1. InAlSe₂ (space group P1̄), (0 1 0) surface plane, film 20.2 angstroms in thickness: r2SCAN ionization potential 5.23 eV